Relaxed structures from a DFT study of vanadium on Ti's site in free-standing monolayer TiS3

They can include metastable forms and reference structures, such as a clean host or a free molecule. Learned potentials proposed many of the starting structures, and made any amorphous part.

A slab (S144Ti47V, net moment 1 μB), relaxed in HSE06:
192
Lattice="20.373 0 0 0 20.0266 0 0 0 22" pbc="T T F"
S 0.002 1.48 8.174
S 3.404 1.48 8.189
S 6.796 1.483 8.199
S 10.187 1.482 8.204
S 13.578 1.484 8.197
S 16.971 1.48 8.187
S 0.001 3.505 8.194
S 3.398 3.505 8.191
S 6.795 3.508 8.2
S 10.187 3.507 8.203
S 13.579 3.508 8.199
S 16.976 3.506 8.189
S 0.001 6.489 8.199
S 3.396 6.488 8.203
S 6.792 6.49 8.202
S 10.187 6.49 8.202
S 13.583 6.49 8.201
S 16.98 6.488 8.202
S 0.001 8.514 8.204
S 3.395 8.513 8.202
S 6.792 8.515 8.202
S 10.187 8.515 8.202
S 13.584 8.515 8.202
S 16.98 8.513 8.202
S 0.001 11.496 8.205
S 3.395 11.498 8.202
S 6.792 11.497 8.202
S 10.188 11.498 8.202
S 13.584 11.497 8.201
S 16.981 11.498 8.201
S 0.001 13.521 8.198
S 3.396 13.523 8.202
S 6.792 13.522 8.201
S 10.188 13.523 8.202
S 13.584 13.522 8.201
S 16.98 13.523 8.202
S 0.001 16.506 8.195
S 3.399 16.505 8.19
S 6.796 16.504 8.2
S 10.188 16.506 8.202
S 13.58 16.504 8.198
S 16.977 16.506 8.189
S 0.001 18.531 8.172
S 3.405 18.53 8.187
S 6.796 18.529 8.198
S 10.187 18.531 8.204
S 13.579 18.529 8.198
S 16.971 18.531 8.188
Ti 1.699 2.48 9.669
Ti 5.096 2.494 9.681
Ti 8.49 2.495 9.69
Ti 11.885 2.495 9.689
Ti 15.279 2.494 9.68
Ti 18.675 2.481 9.668
Ti 1.698 7.499 9.688
Ti 5.094 7.501 9.688
Ti 8.49 7.502 9.688
Ti 11.886 7.502 9.688
Ti 15.282 7.501 9.687
Ti 18.678 7.499 9.688
Ti 1.698 12.512 9.688
Ti 5.094 12.51 9.688
Ti 8.49 12.51 9.688
Ti 11.886 12.51 9.688
Ti 15.282 12.51 9.687
Ti 18.678 12.512 9.688
Ti 1.7 17.531 9.668
Ti 5.096 17.517 9.681
Ti 8.49 17.518 9.689
Ti 11.885 17.518 9.689
Ti 15.28 17.517 9.68
Ti 18.676 17.531 9.668
S 1.693 4.989 10.579
S 5.093 4.997 10.579
S 8.49 4.999 10.582
S 11.885 4.999 10.582
S 15.282 4.997 10.578
S 18.682 4.988 10.579
S 1.698 10.006 10.583
S 5.093 10.006 10.582
S 8.49 10.006 10.583
S 11.886 10.006 10.582
S 15.282 10.006 10.582
S 18.677 10.005 10.583
S 1.693 15.023 10.579
S 5.094 15.014 10.579
S 8.49 15.014 10.582
S 11.885 15.014 10.582
S 15.282 15.014 10.578
S 18.682 15.023 10.579
S 1.706 20.018 10.562
S 5.101 20.019 10.575
S 8.489 20.019 10.587
S 11.886 20.02 10.587
S 15.274 20.019 10.574
S 18.671 20.02 10.562
S 0 2.451 11.427
S 3.391 2.492 11.431
S 6.789 2.496 11.442
S 10.187 2.496 11.446
S 13.586 2.496 11.442
S 16.984 2.493 11.43
S 0.001 7.498 11.445
S 3.395 7.499 11.443
S 6.791 7.502 11.444
S 10.188 7.503 11.444
S 13.584 7.502 11.443
S 16.98 7.499 11.443
S 0.001 12.514 11.445
S 3.395 12.512 11.443
S 6.791 12.51 11.444
S 10.188 12.51 11.444
S 13.584 12.51 11.443
S 16.98 12.512 11.443
S 3.392 17.518 11.43
S 6.789 17.517 11.442
S 10.188 17.517 11.446
S 13.587 17.517 11.441
S 16.984 17.518 11.43
S 0.002 17.562 11.427
Ti 0 4.992 12.336
Ti 3.395 4.993 12.332
Ti 6.791 4.997 12.337
Ti 10.187 4.999 12.339
Ti 13.584 4.997 12.336
Ti 16.98 4.993 12.332
Ti 0.001 10.005 12.339
Ti 3.396 10.005 12.338
Ti 6.792 10.006 12.338
Ti 10.188 10.006 12.338
Ti 13.584 10.006 12.338
Ti 16.979 10.006 12.338
Ti 0.001 15.019 12.337
Ti 3.395 15.018 12.332
Ti 6.791 15.015 12.336
Ti 10.188 15.014 12.338
Ti 13.584 15.015 12.336
Ti 16.98 15.018 12.332
V 0.002 20.018 12.29
Ti 3.376 20.019 12.311
Ti 6.782 20.019 12.339
Ti 10.188 20.019 12.342
Ti 13.594 20.019 12.338
Ti 17 20.019 12.311
S 1.651 0.996 13.777
S 5.07 1.004 13.816
S 8.484 1.004 13.826
S 11.893 1.005 13.825
S 15.306 1.005 13.816
S 18.725 0.994 13.778
S 1.7 3.98 13.823
S 5.093 3.983 13.821
S 8.488 3.986 13.824
S 11.885 3.986 13.824
S 15.281 3.983 13.82
S 18.676 3.98 13.824
S 1.697 6.004 13.82
S 5.09 6.008 13.821
S 8.488 6.011 13.824
S 11.888 6.011 13.823
S 15.285 6.008 13.82
S 18.677 6.005 13.819
S 1.699 8.991 13.823
S 5.094 8.994 13.825
S 8.49 8.994 13.824
S 11.886 8.994 13.824
S 15.281 8.993 13.824
S 18.676 8.993 13.826
S 1.699 11.016 13.828
S 5.094 11.019 13.824
S 8.49 11.019 13.825
S 11.886 11.019 13.824
S 15.282 11.018 13.824
S 18.676 11.018 13.825
S 1.698 14.005 13.819
S 5.09 14.004 13.821
S 8.488 14.001 13.823
S 11.887 14.001 13.823
S 15.285 14.004 13.82
S 18.677 14.006 13.819
S 1.7 16.03 13.825
S 5.094 16.029 13.82
S 8.49 16.026 13.824
S 11.887 16.026 13.823
S 15.282 16.029 13.82
S 18.675 16.03 13.824
S 1.653 19.018 13.78
S 5.069 19.007 13.816
S 8.483 19.007 13.826
S 11.892 19.007 13.826
S 15.305 19.007 13.816
S 18.725 19.016 13.776

A slab (S144Ti47V, charge -1, net moment 2 μB), relaxed in HSE06:
192
Lattice="20.373 0 0 0 20.0266 0 0 0 22" pbc="T T F"
S 3.396 1.47 8.147
S 6.789 1.475 8.139
S 10.186 1.479 8.133
S 13.583 1.475 8.139
S 16.976 1.471 8.147
S 0.001 3.506 8.117
S 3.395 3.497 8.126
S 6.789 3.501 8.131
S 10.187 3.504 8.131
S 13.585 3.501 8.131
S 16.979 3.497 8.126
S 0 6.488 8.113
S 3.401 6.484 8.117
S 6.795 6.484 8.121
S 10.186 6.485 8.122
S 13.578 6.484 8.121
S 16.972 6.484 8.117
S 0 8.514 8.11
S 3.401 8.51 8.109
S 6.795 8.51 8.117
S 10.187 8.512 8.121
S 13.578 8.51 8.117
S 16.972 8.51 8.109
S 0 11.491 8.088
S 3.41 11.487 8.106
S 6.799 11.496 8.118
S 10.187 11.499 8.121
S 13.574 11.496 8.118
S 16.963 11.487 8.106
S 0 13.517 8.126
S 3.398 13.513 8.111
S 6.793 13.523 8.118
S 10.187 13.525 8.121
S 13.581 13.523 8.118
S 16.975 13.514 8.111
S 0 16.486 8.058
S 3.411 16.503 8.123
S 6.793 16.507 8.138
S 10.186 16.508 8.135
S 13.58 16.507 8.138
S 16.962 16.504 8.123
S 6.774 18.532 8.134
S 10.187 18.533 8.131
S 13.6 18.532 8.134
S -0.001 1.478 8.15
S 0.001 18.51 8.194
S 3.361 18.529 8.16
S 17.013 18.53 8.16
Ti 1.695 2.496 9.621
Ti 5.086 2.49 9.625
Ti 8.486 2.492 9.62
Ti 11.887 2.492 9.62
Ti 15.287 2.49 9.625
Ti 18.679 2.496 9.621
Ti 1.7 7.503 9.598
Ti 5.095 7.5 9.605
Ti 8.489 7.499 9.61
Ti 11.884 7.499 9.61
Ti 15.278 7.5 9.605
Ti 18.673 7.503 9.598
Ti 1.703 12.491 9.592
Ti 5.095 12.505 9.604
Ti 8.489 12.512 9.609
Ti 11.884 12.512 9.609
Ti 15.278 12.505 9.604
Ti 18.67 12.491 9.592
Ti 1.673 17.455 9.635
Ti 5.073 17.518 9.627
Ti 8.482 17.523 9.619
Ti 11.891 17.523 9.619
Ti 15.3 17.518 9.627
Ti 18.7 17.455 9.635
S 1.704 5.028 10.496
S 5.095 5.003 10.504
S 8.489 4.999 10.507
S 11.884 4.999 10.507
S 15.278 5.004 10.504
S 18.669 5.028 10.496
S 1.702 9.998 10.488
S 5.098 10.001 10.495
S 8.49 10.004 10.5
S 11.883 10.004 10.5
S 15.275 10.002 10.495
S 18.671 9.999 10.488
S 1.716 14.963 10.485
S 5.095 15.003 10.504
S 8.489 15.01 10.506
S 11.884 15.01 10.506
S 15.278 15.003 10.504
S 18.657 14.963 10.485
S 5.086 20.02 10.529
S 8.489 20.018 10.518
S 11.884 20.018 10.518
S 15.287 20.02 10.529
S 1.664 0.029 10.567
S 18.709 0.029 10.567
S 0 12.48 11.342
S 0 17.344 11.344
S 3.389 2.519 11.378
S 6.79 2.5 11.373
S 10.186 2.496 11.372
S 13.583 2.5 11.373
S 16.984 2.519 11.378
S 0 2.598 11.376
S 0 7.515 11.352
S 3.398 7.509 11.357
S 6.792 7.503 11.362
S 10.187 7.502 11.364
S 13.581 7.503 11.362
S 16.975 7.509 11.357
S 3.398 12.492 11.354
S 6.792 12.504 11.361
S 10.187 12.506 11.363
S 13.582 12.504 11.361
S 16.975 12.492 11.354
S 3.383 17.501 11.378
S 6.786 17.511 11.374
S 10.187 17.511 11.371
S 13.587 17.511 11.374
S 16.991 17.501 11.378
Ti 0 10.004 12.242
Ti 3.396 10.004 12.247
Ti 16.977 10.005 12.247
Ti 0 14.976 12.231
Ti 3.343 0.037 12.285
Ti 17.03 0.037 12.285
Ti 0 5.035 12.253
Ti 3.392 5.012 12.257
Ti 6.788 4.996 12.261
Ti 10.187 4.993 12.261
Ti 13.585 4.996 12.261
Ti 16.981 5.012 12.257
Ti 6.791 10.004 12.253
Ti 10.187 10.004 12.255
Ti 13.583 10.005 12.253
Ti 3.39 15.004 12.257
Ti 6.786 15.012 12.259
Ti 10.187 15.012 12.259
Ti 13.587 15.012 12.259
Ti 16.983 15.004 12.257
Ti 6.774 20.009 12.271
Ti 10.187 20.005 12.269
Ti 13.599 20.009 12.271
V 0 0.331 12.398
S 8.501 1 13.746
S 11.872 1 13.746
S 1.683 3.996 13.718
S 18.69 3.996 13.718
S 5.103 6.022 13.741
S 8.492 6.011 13.745
S 11.882 6.011 13.745
S 15.271 6.022 13.741
S 1.696 8.99 13.729
S 5.091 8.995 13.743
S 8.488 8.992 13.743
S 11.885 8.992 13.743
S 15.282 8.995 13.743
S 18.677 8.99 13.73
S 1.697 11.016 13.734
S 5.094 11.021 13.734
S 8.489 11.018 13.741
S 11.884 11.018 13.741
S 15.28 11.021 13.734
S 18.676 11.016 13.734
S 1.702 13.983 13.741
S 8.488 13.998 13.747
S 11.884 13.998 13.747
S 18.671 13.984 13.741
S 1.692 16.011 13.732
S 5.094 16.025 13.74
S 8.489 16.023 13.746
S 11.884 16.023 13.746
S 15.28 16.026 13.74
S 18.681 16.011 13.732
S 1.624 19.063 13.701
S 18.749 19.063 13.702
S 5.143 1.02 13.751
S 15.231 1.02 13.751
S 5.079 3.996 13.753
S 8.484 3.985 13.752
S 11.888 3.985 13.752
S 15.293 3.996 13.753
S 1.709 6.022 13.763
S 18.665 6.022 13.763
S 5.094 13.999 13.75
S 15.279 13.999 13.75
S 5.046 19.025 13.768
S 8.477 19.002 13.766
S 11.895 19.002 13.766
S 15.326 19.025 13.768
S 1.808 1.041 13.942
S 18.565 1.041 13.942

A slab (S144Ti47V, net moment 1 μB), relaxed in HSE06:
192
Lattice="20.373 0 0 0 20.0266 0 0 0 22" pbc="T T F"
S 0 1.482 8.176
S 3.402 1.483 8.188
S 6.794 1.485 8.199
S 10.187 1.483 8.203
S 13.579 1.485 8.199
S 16.971 1.483 8.188
S 0 3.507 8.196
S 3.397 3.508 8.192
S 6.794 3.509 8.199
S 10.187 3.508 8.202
S 13.579 3.509 8.199
S 16.976 3.509 8.192
S 0 6.491 8.2
S 3.394 6.491 8.202
S 6.79 6.491 8.2
S 10.187 6.491 8.201
S 13.583 6.491 8.2
S 16.979 6.491 8.202
S 0 8.516 8.203
S 3.393 8.515 8.202
S 6.79 8.516 8.201
S 10.187 8.516 8.2
S 13.583 8.516 8.201
S 16.98 8.516 8.202
S 0 11.499 8.205
S 3.393 11.501 8.201
S 6.79 11.499 8.201
S 10.187 11.499 8.2
S 13.583 11.499 8.201
S 16.98 11.501 8.201
S 0 13.524 8.198
S 3.394 13.526 8.202
S 6.79 13.523 8.2
S 10.187 13.524 8.2
S 13.583 13.524 8.2
S 16.979 13.526 8.202
S 0 16.508 8.198
S 3.397 16.508 8.191
S 6.794 16.506 8.199
S 10.187 16.507 8.202
S 13.579 16.506 8.199
S 16.976 16.508 8.191
S 0 18.533 8.174
S 3.403 18.533 8.189
S 6.795 18.531 8.198
S 10.187 18.531 8.203
S 13.578 18.531 8.198
S 16.971 18.533 8.189
Ti 1.698 2.483 9.67
Ti 5.094 2.496 9.682
Ti 8.489 2.496 9.689
Ti 11.884 2.496 9.689
Ti 15.279 2.496 9.682
Ti 18.675 2.483 9.67
Ti 1.696 7.502 9.689
Ti 5.092 7.503 9.687
Ti 8.488 7.503 9.687
Ti 11.885 7.503 9.687
Ti 15.281 7.503 9.687
Ti 18.677 7.502 9.689
Ti 1.696 12.515 9.689
Ti 5.092 12.512 9.687
Ti 8.488 12.511 9.686
Ti 11.885 12.511 9.686
Ti 15.281 12.512 9.687
Ti 18.677 12.515 9.689
Ti 1.699 17.533 9.67
Ti 5.094 17.519 9.681
Ti 8.489 17.519 9.689
Ti 11.884 17.519 9.689
Ti 15.279 17.519 9.681
Ti 18.674 17.533 9.67
S 1.692 4.991 10.58
S 5.092 4.999 10.578
S 8.489 5 10.581
S 11.884 5 10.581
S 15.281 4.999 10.579
S 18.681 4.991 10.58
S 1.697 10.008 10.583
S 5.092 10.008 10.581
S 8.488 10.007 10.58
S 11.885 10.007 10.58
S 15.281 10.008 10.581
S 18.676 10.008 10.583
S 1.692 15.026 10.58
S 5.092 15.016 10.578
S 8.489 15.015 10.581
S 11.884 15.015 10.581
S 15.281 15.016 10.578
S 18.681 15.026 10.58
S 1.704 20.021 10.564
S 5.099 20.021 10.576
S 8.488 20.021 10.586
S 11.885 20.021 10.586
S 15.274 20.021 10.576
S 18.669 20.021 10.564
S 0 2.453 11.43
S 3.39 2.495 11.432
S 6.788 2.497 11.442
S 10.187 2.497 11.445
S 13.585 2.497 11.442
S 16.983 2.496 11.432
S 0 7.501 11.446
S 3.394 7.501 11.443
S 6.79 7.503 11.442
S 10.187 7.504 11.442
S 13.583 7.504 11.442
S 16.979 7.501 11.443
S 0 12.517 11.446
S 3.394 12.514 11.443
S 6.79 12.512 11.442
S 10.187 12.511 11.442
S 13.583 12.512 11.442
S 16.979 12.514 11.443
S 3.391 17.52 11.432
S 6.788 17.518 11.442
S 10.187 17.517 11.445
S 13.585 17.518 11.442
S 16.982 17.52 11.432
S 0 17.564 11.43
Ti 0 4.995 12.338
Ti 3.394 4.995 12.333
Ti 6.79 4.999 12.336
Ti 10.187 5 12.338
Ti 13.583 4.999 12.336
Ti 16.979 4.995 12.333
Ti 0 10.008 12.339
Ti 3.395 10.008 12.338
Ti 6.791 10.008 12.336
Ti 10.187 10.007 12.336
Ti 13.582 10.008 12.336
Ti 16.978 10.008 12.338
Ti 0 15.022 12.338
Ti 3.394 15.021 12.333
Ti 6.79 15.016 12.335
Ti 10.187 15.014 12.337
Ti 13.583 15.016 12.336
Ti 16.979 15.021 12.333
V 0 20.022 12.292
Ti 3.376 20.021 12.314
Ti 6.781 20.021 12.339
Ti 10.187 20.02 12.342
Ti 13.592 20.021 12.339
Ti 16.997 20.021 12.314
S 1.651 0.998 13.781
S 5.071 1.006 13.818
S 8.483 1.006 13.826
S 11.89 1.006 13.826
S 15.302 1.006 13.818
S 18.722 0.998 13.781
S 1.699 3.983 13.825
S 5.093 3.985 13.82
S 8.488 3.987 13.823
S 11.885 3.987 13.823
S 15.28 3.985 13.82
S 18.674 3.983 13.825
S 1.697 6.008 13.82
S 5.09 6.01 13.82
S 8.487 6.012 13.823
S 11.886 6.012 13.823
S 15.283 6.01 13.821
S 18.676 6.008 13.82
S 1.698 8.995 13.825
S 5.093 8.995 13.823
S 8.489 8.995 13.823
S 11.884 8.995 13.823
S 15.28 8.995 13.823
S 18.675 8.996 13.825
S 1.698 11.021 13.825
S 5.093 11.02 13.823
S 8.489 11.02 13.822
S 11.884 11.02 13.822
S 15.28 11.02 13.824
S 18.675 11.021 13.825
S 1.697 14.008 13.82
S 5.089 14.005 13.819
S 8.487 14.002 13.822
S 11.886 14.002 13.822
S 15.284 14.005 13.819
S 18.676 14.008 13.82
S 1.699 16.033 13.825
S 5.093 16.03 13.821
S 8.488 16.027 13.822
S 11.885 16.027 13.823
S 15.28 16.03 13.821
S 18.674 16.033 13.825
S 1.651 19.02 13.78
S 5.069 19.009 13.818
S 8.482 19.008 13.826
S 11.891 19.008 13.826
S 15.303 19.009 13.818
S 18.723 19.02 13.781

A slab (S144Ti47V, net moment 1 μB), relaxed in rev-vdW-DF2:
192
Lattice="20.3789 0 0 0 19.9702 0 0 0 22" pbc="T T F"
S 20.377 1.462 8.145
S 0.002 18.49 8.143
S 3.4 1.458 8.162
S 6.794 1.458 8.176
S 10.188 1.456 8.184
S 13.582 1.457 8.177
S 16.975 1.456 8.164
S 0.002 3.52 8.162
S 3.403 3.515 8.163
S 6.799 3.514 8.179
S 10.19 3.512 8.183
S 13.582 3.514 8.178
S 16.979 3.513 8.159
S 10.189 6.45 8.177
S 16.984 6.449 8.18
S 0 6.453 8.174
S 3.394 6.451 8.178
S 6.792 6.451 8.176
S 13.587 6.451 8.176
S 0 8.51 8.181
S 3.394 8.508 8.178
S 6.792 8.507 8.177
S 10.189 8.507 8.177
S 13.587 8.507 8.177
S 16.985 8.505 8.176
S 0 11.443 8.18
S 3.394 11.447 8.176
S 6.792 11.445 8.177
S 10.189 11.446 8.177
S 13.587 11.445 8.177
S 16.985 11.445 8.178
S 0 13.5 8.175
S 3.394 13.504 8.18
S 6.792 13.502 8.176
S 10.19 13.502 8.177
S 13.588 13.501 8.176
S 16.985 13.502 8.178
S -0.001 16.432 8.161
S 3.401 16.44 8.158
S 6.798 16.438 8.179
S 10.189 16.44 8.183
S 13.58 16.438 8.179
S 16.975 16.438 8.16
S 3.403 18.497 8.166
S 6.796 18.495 8.176
S 10.19 18.497 8.183
S 13.585 18.495 8.176
S 16.978 18.495 8.163
Ti 18.68 17.472 9.649
Ti 1.698 2.48 9.651
Ti 5.095 2.485 9.672
Ti 8.491 2.483 9.683
Ti 11.888 2.483 9.683
Ti 15.284 2.485 9.672
Ti 18.681 2.48 9.65
Ti 1.696 7.478 9.678
Ti 5.094 7.479 9.677
Ti 8.491 7.478 9.677
Ti 11.888 7.478 9.677
Ti 15.285 7.478 9.677
Ti 18.682 7.477 9.678
Ti 1.696 12.475 9.679
Ti 5.094 12.474 9.677
Ti 8.491 12.474 9.677
Ti 11.888 12.474 9.677
Ti 15.285 12.474 9.677
Ti 18.682 12.474 9.678
Ti 1.697 17.473 9.651
Ti 5.095 17.468 9.671
Ti 8.491 17.469 9.683
Ti 11.888 17.469 9.682
Ti 15.284 17.468 9.672
S 1.681 19.962 10.544
S 18.697 19.96 10.542
S 1.69 4.973 10.569
S 5.092 4.981 10.569
S 8.49 4.982 10.573
S 11.888 4.981 10.573
S 15.286 4.981 10.568
S 18.688 4.972 10.569
S 1.697 9.977 10.574
S 5.093 9.976 10.571
S 8.491 9.976 10.571
S 11.888 9.976 10.571
S 15.286 9.976 10.571
S 18.682 9.976 10.574
S 1.691 14.98 10.569
S 5.092 14.972 10.568
S 8.491 14.971 10.573
S 11.888 14.971 10.572
S 15.287 14.972 10.568
S 18.688 14.979 10.569
S 5.092 19.962 10.567
S 8.488 19.961 10.583
S 11.89 19.961 10.583
S 15.286 19.961 10.566
S -0.001 2.442 11.434
S 3.383 2.485 11.439
S 16.996 2.484 11.439
S 0 17.511 11.433
S 3.384 17.468 11.439
S 16.997 17.468 11.438
S 6.785 2.486 11.456
S 10.189 2.486 11.461
S 13.594 2.485 11.455
S 0 7.475 11.457
S 3.395 7.477 11.454
S 6.792 7.479 11.454
S 10.189 7.479 11.454
S 13.587 7.479 11.454
S 16.984 7.476 11.454
S 0 12.477 11.457
S 3.395 12.476 11.454
S 6.792 12.474 11.454
S 10.19 12.473 11.454
S 13.587 12.474 11.454
S 16.984 12.476 11.454
S 6.786 17.467 11.455
S 10.19 17.466 11.461
S 13.594 17.467 11.455
Ti 3.396 4.978 12.344
Ti 6.792 4.981 12.349
Ti 13.587 4.981 12.348
Ti 16.984 4.977 12.344
Ti 3.396 9.977 12.349
Ti 6.793 9.976 12.348
Ti 10.189 9.976 12.348
Ti 13.586 9.976 12.348
Ti 16.982 9.976 12.349
Ti 0 14.975 12.35
Ti 3.395 14.976 12.344
Ti 6.792 14.971 12.348
Ti 13.587 14.971 12.348
Ti 16.984 14.975 12.343
V -0.001 19.961 12.28
Ti 3.358 19.962 12.321
Ti 17.024 19.96 12.319
Ti 0 4.977 12.35
Ti 10.19 4.983 12.351
Ti 0 9.976 12.351
Ti 10.19 14.97 12.351
Ti 6.773 19.962 12.354
Ti 10.19 19.962 12.359
Ti 13.608 19.961 12.353
S 1.63 1.007 13.795
S 5.053 1.018 13.845
S 15.331 1.017 13.844
S 18.749 1.009 13.793
S 5.093 3.952 13.847
S 8.49 3.955 13.85
S 11.888 3.954 13.849
S 15.283 3.95 13.845
S 1.699 6.005 13.847
S 5.091 6.009 13.845
S 8.49 6.011 13.849
S 11.891 6.011 13.85
S 15.29 6.007 13.846
S 18.683 6.006 13.845
S 1.698 8.947 13.85
S 5.094 8.949 13.849
S 8.491 8.948 13.848
S 11.888 8.948 13.848
S 15.284 8.947 13.848
S 5.095 11.005 13.848
S 8.491 11.005 13.848
S 11.888 11.004 13.848
S 15.284 11.004 13.849
S 1.697 13.945 13.844
S 5.089 13.945 13.846
S 8.489 13.941 13.85
S 11.891 13.941 13.849
S 15.29 13.944 13.846
S 18.682 13.946 13.845
S 5.095 16.002 13.845
S 8.491 15.998 13.849
S 11.889 15.998 13.849
S 15.285 16.001 13.845
S 1.629 18.943 13.791
S 5.051 18.934 13.844
S 15.325 18.933 13.842
S 18.747 18.944 13.796
S 8.48 1.019 13.857
S 11.903 1.018 13.857
S 1.699 3.949 13.85
S 18.677 3.95 13.851
S 18.68 8.948 13.851
S 1.698 11.004 13.852
S 18.68 11.004 13.851
S 1.7 16.002 13.852
S 18.678 16.003 13.851
S 8.478 18.934 13.856
S 11.9 18.934 13.856

A slab (S144Ti47V, charge -1, net moment 2 μB), relaxed in r2SCAN+rVV10:
192
Lattice="20.407 0 0 0 20.027 0 0 0 22" pbc="T T F"
S 0 1.481 8.152
S 3.407 1.479 8.168
S 6.806 1.479 8.18
S 10.204 1.477 8.186
S 13.601 1.479 8.18
S 17 1.479 8.168
S 0 3.517 8.175
S 3.403 3.514 8.171
S 6.805 3.514 8.181
S 10.203 3.513 8.184
S 13.602 3.514 8.181
S 17.004 3.514 8.171
S 0 6.489 8.176
S 3.399 6.486 8.18
S 6.801 6.486 8.179
S 10.204 6.486 8.179
S 13.606 6.486 8.179
S 17.008 6.486 8.18
S 0 8.524 8.183
S 3.399 8.521 8.18
S 6.801 8.522 8.179
S 10.203 8.521 8.179
S 13.606 8.522 8.179
S 17.008 8.521 8.18
S 0 11.493 8.183
S 3.399 11.495 8.18
S 6.802 11.493 8.18
S 10.204 11.494 8.18
S 13.605 11.493 8.18
S 17.008 11.495 8.18
S 0 13.529 8.177
S 3.4 13.531 8.181
S 6.801 13.529 8.179
S 10.204 13.529 8.179
S 13.606 13.529 8.179
S 17.008 13.531 8.181
S 0 16.5 8.176
S 3.403 16.502 8.171
S 6.805 16.501 8.182
S 10.203 16.502 8.185
S 13.602 16.5 8.182
S 17.004 16.502 8.171
S 0 18.536 8.153
S 3.407 18.538 8.17
S 6.806 18.536 8.18
S 10.204 18.537 8.186
S 13.601 18.536 8.18
S 17 18.538 8.17
Ti 1.701 2.487 9.664
Ti 5.102 2.496 9.679
Ti 8.503 2.496 9.687
Ti 11.904 2.496 9.687
Ti 15.305 2.496 9.679
Ti 18.706 2.487 9.664
Ti 1.699 7.503 9.684
Ti 5.101 7.504 9.682
Ti 8.503 7.504 9.682
Ti 11.904 7.504 9.682
Ti 15.306 7.504 9.682
Ti 18.708 7.503 9.684
Ti 1.699 12.514 9.684
Ti 5.101 12.512 9.683
Ti 8.503 12.511 9.683
Ti 11.904 12.511 9.683
Ti 15.306 12.512 9.683
Ti 18.708 12.513 9.684
Ti 1.701 17.53 9.665
Ti 5.103 17.519 9.68
Ti 8.503 17.519 9.688
Ti 11.904 17.519 9.688
Ti 15.305 17.519 9.68
Ti 18.707 17.53 9.665
S 1.694 4.99 10.575
S 5.1 4.999 10.573
S 8.503 4.999 10.576
S 11.904 4.999 10.576
S 15.307 4.999 10.573
S 18.713 4.99 10.575
S 1.7 10.008 10.577
S 5.1 10.008 10.575
S 8.503 10.008 10.575
S 11.904 10.008 10.575
S 15.307 10.008 10.575
S 18.707 10.008 10.577
S 1.694 15.026 10.575
S 5.1 15.017 10.574
S 8.503 15.016 10.577
S 11.904 15.016 10.577
S 15.307 15.017 10.574
S 18.713 15.026 10.575
S 1.699 20.022 10.555
S 5.105 20.021 10.572
S 8.502 20.021 10.584
S 11.905 20.021 10.584
S 15.302 20.021 10.572
S 18.708 20.022 10.555
S 0 2.453 11.435
S 3.393 2.495 11.437
S 6.798 2.496 11.45
S 13.609 2.496 11.45
S 17.014 2.495 11.437
S 3.4 7.501 11.448
S 6.801 7.503 11.448
S 10.204 7.504 11.448
S 13.606 7.503 11.448
S 17.007 7.501 11.448
S 3.4 12.515 11.449
S 6.801 12.512 11.448
S 10.204 12.512 11.449
S 13.606 12.512 11.448
S 17.008 12.515 11.449
S 3.394 17.521 11.438
S 17.013 17.521 11.438
S 0 17.564 11.436
S 10.204 2.496 11.453
S 0 7.5 11.451
S 0 12.516 11.452
S 6.798 17.519 11.45
S 10.204 17.519 11.454
S 13.609 17.519 11.45
Ti 0 4.997 12.343
Ti 3.4 4.996 12.337
Ti 6.802 5 12.341
Ti 10.204 5.001 12.343
Ti 13.605 5 12.341
Ti 17.007 4.996 12.337
Ti 0 10.008 12.344
Ti 3.401 10.008 12.342
Ti 6.802 10.008 12.341
Ti 10.204 10.007 12.341
Ti 13.605 10.008 12.341
Ti 17.006 10.008 12.342
Ti 0 15.02 12.344
Ti 3.4 15.02 12.338
Ti 6.802 15.015 12.341
Ti 10.204 15.014 12.343
Ti 13.605 15.015 12.341
Ti 17.007 15.02 12.338
V 0 20.022 12.294
Ti 3.37 20.022 12.316
Ti 6.788 20.021 12.345
Ti 10.204 20.021 12.349
Ti 13.619 20.021 12.345
Ti 17.037 20.022 12.316
S 1.648 1.003 13.801
S 5.071 1.012 13.838
S 8.494 1.012 13.848
S 11.913 1.012 13.848
S 15.336 1.012 13.838
S 18.759 1.002 13.802
S 1.702 3.979 13.848
S 5.102 3.981 13.842
S 8.502 3.984 13.845
S 11.905 3.984 13.845
S 15.306 3.981 13.842
S 18.705 3.979 13.848
S 1.701 6.015 13.841
S 5.098 6.016 13.841
S 8.501 6.019 13.844
S 11.906 6.019 13.844
S 15.309 6.016 13.841
S 18.707 6.014 13.841
S 1.701 8.99 13.846
S 5.102 8.99 13.844
S 8.503 8.99 13.844
S 11.904 8.99 13.844
S 15.306 8.99 13.844
S 18.706 8.99 13.846
S 1.701 11.026 13.847
S 5.102 11.025 13.845
S 8.503 11.025 13.844
S 11.904 11.025 13.844
S 15.305 11.025 13.845
S 18.706 11.026 13.847
S 1.7 14.002 13.842
S 5.098 13.999 13.841
S 8.501 13.996 13.845
S 11.906 13.996 13.845
S 15.31 13.999 13.841
S 18.707 14.002 13.842
S 1.702 16.037 13.848
S 5.102 16.034 13.844
S 8.503 16.032 13.846
S 11.904 16.032 13.846
S 15.305 16.034 13.844
S 18.705 16.037 13.848
S 1.648 19.015 13.803
S 5.071 19.005 13.838
S 8.494 19.004 13.848
S 11.913 19.004 13.848
S 15.336 19.005 13.838
S 18.759 19.015 13.802
